Calculated properties

Calculations on an O atom (bonded to 4 In; 3.03 Å from the defect) at an O vacancy with one H 2.7 Å away (charge -1; as H on metal; the missing O was bonded to 3 In; the metals nearest to the vacant site are Ga at 1.6 Å, In at 2.1 Å, In at 2.1 Å, In at 2.2 Å and In at 3.9 Å) in In-Ga-Zn oxide (amorphous, 10:1:1 metal atomic ratio) with HSE06 on r2SCAN geometries (remark: such values missed their lab check; a learned potential made the glass; it may ionize in a larger cell; metals trap two of the electrons, and in HSE06 such forms are almost never as stable as charge +1) yield a nuclear quadrupole coupling constant C_Q of ¹⁷O of 2.90 MHz.
Calculations on interstitial W in monoclinic HfO2 in P21/c (net spin 1 μB at charge +5 and 0 μB at charge +4) with HISS (remark: the spin is unsure; an unsure charge correction; the host also self-traps holes; such values missed their lab check) yield a vertical optical emission energy, defect to valence band, charge +4 before capture of 1.45 eV and a vertical absorption energy for exciting a valence band electron to the defect at charge +5 of 3.26 eV.
With r2SCAN meta-GGA, we obtain for Cu on C's site in 3C-SiC in F-43m (neutral, 3 unpaired electrons) a Cu displacement from the ideal lattice site of 0.00 Å.
With LAK on r2SCAN geometries, we obtain for an O atom (bonded to 4 Zn; 3.24 Å from the defect) (the lower in coupling of 2 such) at an O vacancy (charge 0; the missing O was bonded to 4 Zn; nearest metals Zn at 1.5 Å, Zn at 1.5 Å, Zn at 1.9 Å, Zn at 2.4 Å and Zn at 3.4 Å) in a-Ga-Zn-O (cation ratio Ga:Zn = 1:5) (remark: such values missed their lab check; a learned potential made the glass) a nuclear quadrupole coupling constant C_Q of ¹⁷O of 1.59 MHz.
Calculations on an O atom (bonded to 3 Hf at 2.09 to 2.17 Å; 4.8 Å from the defect's centre; 3.3 Å into the amorphous HfO2 from the SiO2/HfO2 interface nearest the channel's upper face) at an O vacancy (charge 0; 2.7 Å into the amorphous HfO2 from the SiO2/HfO2 interface nearest the channel's upper face) in a stack of HfO2/SiO2 (IL)/Si(001) with HSE06 ΔSCF (remark: atoms' shifts narrowly missed their lab check; one small model of the interface) yield a ΔEB(O 1s) relative to the same atom in the defect-free system of -0.03 eV.
Calculations on an ordered alloy with Re on 1 of 16 Mo sites in Mo in Im-3m (neutral Mo15Re cell of symmetry Pm-3m) with RPBE yield an average cell edge a reduced to the host unit cell of 3.171 Å.
Calculations on an O atom (neighbours In at 2.00 Å (which has 4 O), In at 2.13 Å (6 O), In at 2.14 Å (6 O); 2.74 Å from the defect) at an O vacancy (charge +2; the missing O was bonded to 4 In; nearest metals In at 2.3 Å, In at 2.5 Å, In at 2.5 Å, In at 2.7 Å and In at 3.7 Å) in amorphous In2O3 with r2SCAN meta-GGA (remark: not checked against measurements; a learned potential made the glass; without the cell's charged background, about 0.2 eV higher per unit of positive charge; with the core hole its sign may differ) yield an O 1s BE shift (initial state only) vs. mean O BE of the defect-free film of 0.31 eV and an initial-state O 1s core-level binding energy shift relative to the same atom in the defect-free structure of 0.59 eV.
Calculations on the reaction Si-H + HCl → Si-Cl + H2 of one molecule with one Si-H bond in H12Si108 model of a-Si:H with 10% H (a single Si–H bond, 1.5 Å, chosen for a low product, whose attacked Si has 1 H and 3 Si nearest neighbours and whose leaving H has 1 Si) with r2SCAN+rVV10 (remark: this method missed its lab check on reaction energies; a learned potential made the glass; some cells of the glass have a lower form) yield a ΔGr (byproduct removed to the gas phase, T = 25 °C, pi = 1 bar for every gas) of -0.87 eV, a ΔGr (byproduct removed to the gas phase, T = 400 °C, pi = 1 bar for every gas) of -0.78 eV and a ΔGr (byproduct removed to the gas phase, T = 900 °C, pi = 1 bar for every gas) of -0.69 eV.
Calculations on the surface reaction WCl6* → WCl5* + Cl* on silicon-terminated tetragonal WSi2(112) precovered with 3.2 N(CH3)2/nm² (in-plane cell area 1.24 nm²) with rev-vdW-DF2 (remark: this method missed its lab check on clean surfaces' barriers; any barrier to entering the layer is left out) yield a transition-state energy relative to the gas-phase reactant of -2.06 eV.
With HSE06 on r2SCAN geometries, we obtain for an In atom (bonded to 5 O at 2.10 to 2.30 Å) in a-In-Zn-O (cation ratio In:Zn = 5:1) (defect-free, melt-quenched sample 7) (remark: such values missed their lab check, which had only other elements; a learned potential made the glass) a QCC C_Q for In-115 of 193 MHz.
With RPBE//rev-vdW-DF2, we obtain for the reaction Ru(acac)2(CO)2* + H* → Ru(acac)(CO)2* + Hacac* on Ru(10-15) precovered with 8.9 H per nm² (1.69 nm² cell, Hacac: acetylacetone (enol), acac: acetylacetonate) (remark: DFT didn't follow the whole path) an activation energy relative to the separately adsorbed reactants of 1.37 eV.
With r2SCAN meta-GGA, we obtain for bulk AlAs (F-43m) in which 3.12% of the arsenic sites are occupied by tellurium (impurity density 6.8×10²⁰ cm⁻³) (periodic doping, neutral charge state, lattice vectors held at pristine r2SCAN values, -43m symmetry at the dopant) (remark: not checked against measurements) an average Te nearest-neighbor distance of 2.688 Å, a Te off-center displacement of 0.00 Å and an average nearest-neighbor distance of the replaced atom in the undoped crystal of 2.459 Å.
With RPBE at r2SCAN's lattice, we obtain for a nearest-neighbor N_O–Sb_Sn pair in rutile tin dioxide in No. 136 (Cs geometry, charge q = 0) a d(N–Sb) at the defect of 1.972 Å.
Calculations on interstitial O near the interface of Si2N2O on Si(001) (0.3 Å into the Si from interface 2, bonded to 2 Si at charge 0, bonded to 2 Si at charge -2, Fermi level at the VBM of Si, against O2 molecules) with r2SCAN meta-GGA (remark: one site in one model; its rebonding leaves an atom further out short of a bond; the defect moves or rebonds away from this site; not checked against measurements) yield a formation energy (q = -1) of -1.41 eV.
Calculations on a surface Pt atom (bonded to H and 9 Pt, and to Si of the adsorbate; 0.1 Å above the adsorbate-free surface's top heavy atom; one of 2 alike) beside reacted SiH4 (split into SiH (on Pt) and 3 × H (on Pt)) on bare Pt(111) (coverage 0.94 per nm²) with r2SCAN ΔSCF on r2SCAN+rVV10 geometries (remark: its lab check passed, but had no case like this; other products may be lower) yield a Pt 4f7/2 core-level binding energy (CLBE, Fermi-level reference, aligned to one measured peak) of 71.61 eV, a Pt 4f7/2 CLS relative to the substrate component of 0.55 eV, an initial-state Pt 4f7/2 chemical shift referenced to the substrate signal of 0.06 eV and a final-state contribution to the Pt 4f7/2 core-level shift relative to the substrate peak of 0.49 eV.
With r2SCAN meta-GGA, we obtain for an O atom (bonded to 3 In; 3.33 Å from the defect) at an O vacancy holding two H (charge 0; as two H on metals; the missing O was bonded to 1 In and 2 Ga; nearest metals Ga at 2.0 Å, Ga at 2.2 Å, In at 2.3 Å, Ga at 2.8 Å and Ga at 3.5 Å) in amorphous In-Ga oxide (In:Ga = 1:2) (remark: not checked against measurements; a learned potential made the glass; with the core hole its sign may differ) an O 1s BE shift (initial state only) vs. mean O BE of the defect-free film of -0.40 eV and an initial-state O 1s core-level binding energy shift relative to the same atom in the defect-free structure of 0.01 eV.